GaYBa$_2$Te$_5$ (space group Cmc2$_1$), point defect V$_{Y}$; r2SCAN+rVV10 with HSE06 band edges; number of unpaired electrons in the +1 charge state 0.00; number of unpaired electrons in the -2 charge state 1; number of unpaired electrons in the -3 charge state 0.00
InAuRuLa$_2$ (space group P2$_1$/m); r2SCAN; zz component of the Au electric-field-gradient tensor in its principal axis system 20.7 ×10²¹ V/m²; η of the EFG at Au 0.96
IrNd$_2$LiO$_6$ (space group P2$_1$/c); r2SCAN; Li rms displacement from equilibrium along a, ⟨u_a²⟩^(1/2), at 298 K 0.124 angstrom; √⟨u_b²⟩ of Li at 298 K 0.127 angstrom; √⟨u_c²⟩ of Li at 298 K 0.107 angstrom; Nd rms displacement from equilibrium along a, ⟨u_a²⟩^(1/2), at 298 K 0.081 angstrom; √⟨u_b²⟩ of Nd at 298 K 0.073 angstrom; √⟨u_c²⟩ of Nd at 298 K 0.075 angstrom
zinc-blende beryllium telluride, point defect I$_{Te}$; r2SCAN with HSE06 band edges (remark: further charges may be stable); (+/-) defect level above the top of the valence band 2.60 eV; (+/-) defect level below the bottom of the conduction band 0.09 eV
Pt$_6$Ba$_2$SiB (space group R$\bar{3}$m); r2SCAN; zz component of the B electric-field-gradient tensor in its principal axis system 0.37 ×10²¹ V/m²; B quadrupolar coupling constant C$_Q$ (absolute value) 0.363 MHz
PtPd$_5$Ni$_6$ (space group Immm); r2SCAN+SOC; magnetocrystalline anisotropy constant 0.47 MJ/m³; E$_{MAE}$ 0.077 meV per magnetic atom; magnetic anisotropy field H$_K$ 2.1 T; magnetic hardness parameter κ 1.36; upper limit of the energy product 64 kJ/m³
ordered In$_{0.125}$Ga$_{0.875}$N (space group Cm), point defect Mg$_{In}$, reservoirs: phases into which the host would decompose; r2SCAN with HSE06 band edges; ΔH$_f$ (E$_F$ = E$_{VBM}$ + E$_g$/2) 0.43 eV
AuBa$_2$ (space group C2/m); r2SCAN+rVV10; worst-axis resistivity scaling figure of merit ρ$_0$ × λ 69.5 ×10⁻¹⁶ Ω m²
UPa$_2$O$_7$ (space group R$\bar{3}$m); r2SCAN; computed electronic band gap 0.50 eV
Zr3WN6 (space group Cmc21); r2SCAN; polaron mass for holes 3.7 m_0
IrNiScSi$_2$ (space group I$\bar{4}$m2); r2SCAN; η of the EFG at Si 0.83
MnRhP2 (space group Pmc21); r2SCAN+SOC; magnetocrystalline anisotropy constant 0.26 MJ/m³; E$_{MAE}$ 0.086 meV per magnetic atom
ZnBa$_2$O$_3$ (space group C2/c), point defect H$_{i}$, Δμ at the growth limit of lowest defect ΔH$_f$; r2SCAN with HSE06 band edges; ΔH$_f$ (E$_F$ = E$_{VBM}$ + E$_g$/2) 0.86 eV
amorphous TiO2, Pd on Ti's site, mean over sites; HSE06 (remark: this method missed its lab check; a learned potential made the glass); E$_t$ − E$_V$, vertical transition -4 → -3 2.78 eV; vertical transition level (-4 → -3), depth below the conduction band minimum 1.46 eV
Al$_2$Ba$_3$P$_4$ (space group Pnma); HSE06+SOC; thermoelectric power of the undoped crystal at 900 K -172 μV/K
IrCoY$_2$ (space group Fm$\bar{3}$m); r2SCAN+SOC; magnetocrystalline anisotropy constant -18.6 MJ/m³; E$_{MAE}$ -9.2 meV per magnetic atom